Simulation summary

[DFT (r2SCAN)] HfFeIn5 (Pmmm, #47): cell parameter a = 4.495 Å, unit cell dimension b = 4.495 Å, cell length c = 7.393 Å
[DFT (r2SCAN)] MgCu3Zn2 (P63/mmc): cell parameter a = 4.156 Å, cell length c = 10.91 Å, ρ = 7.036 g/cm3, average nearest-neighbour interatomic distance = 2.513 Å, smallest interatomic separation = 2.439 Å
[DFT (r2SCAN)] Zr3Co2Ga4 (P-6, #174), Ir on the Co site (Ir_Co) (next to 3 Ga and 6 Zr), 1 in 6 (remark: doubtful: two programs disagree under PBEsol): cell parameter a = 6.669 Å, cell length c = 3.799 Å
[hybrid DFT (HSE06)] lithium cadmium borate (LiCdBO3) (P-1, #2): cell parameter a = 5.195 Å, unit cell dimension b = 5.237 Å, cell length c = 6.176 Å, ρ = 4.449 g/cm3, average nearest-neighbour interatomic distance = 1.598 Å, smallest interatomic separation = 1.370 Å; vs measured: density 4.5 g/cm³ (α, triclinic)
[DFT (r2SCAN)] hexagonal InGaO3 (P63/mmc), Ir substituting for Ga, 1 in 6: cell parameter a = 3.324 Å, cell length c = 12.05 Å, average distance from the impurity site to the 5 nearest atoms = 2.045 Å, relative change in volume per atom = 1.496 %
[DFT-PBEsol] Fe2CuAl3 (P4/mmm, #123): cell parameter a = 2.899 Å, cell length c = 8.476 Å, ρ = 5.973 g/cm3, average nearest-neighbour interatomic distance = 2.454 Å, smallest interatomic separation = 2.417 Å
[DFT (r2SCAN)] Sr3Nb2O7 (I4/mmm), V substituting for Nb, 1 in 4: cell parameter a = 4.007 Å, cell length c = 20.56 Å, average distance from the impurity site to the 6 nearest atoms = 2.035 Å, relative change in volume per atom = -1.637 %
[DFT (r2SCAN)] iridium dinitride (IrN2) (P21/c, #14): cell parameter a = 4.837 Å, unit cell dimension b = 4.899 Å, cell length c = 4.877 Å
[DFT (r2SCAN)] ordered ZnSe0.5Te0.5 (P3m1, #156), In on the Zn site (In_Zn) (next to 1 Se and 3 Te), 1 in 18: cell parameter a = 4.198 Å, cell length c = 6.875 Å, average distance from the impurity site to the 4 nearest atoms = 2.773 Å, relative change in volume per atom = 2.252 %
[DFT (r2SCAN)] Pb8SSe6Te (Cmmm), P substituting for Se (site 2 of 2), 1 in 12: cell parameter a = 8.704 Å, unit cell dimension b = 24.79 Å, cell length c = 4.353 Å, average distance from the impurity site to the 6 nearest atoms = 2.943 Å, relative change in volume per atom = -1.283 %
[DFT (r2SCAN)] AgCu2BiF8 (I422, #97): cell parameter a = 5.547 Å, cell length c = 10.47 Å
[DFT (r2SCAN)] chalcopyrite copper indium disulfide, Ta on the In site (Ta_In), 1 in 8: cell parameter a = 5.508 Å, cell length c = 11.12 Å, average distance from the impurity site to the 4 nearest atoms = 2.393 Å, relative change in volume per atom = -0.593 %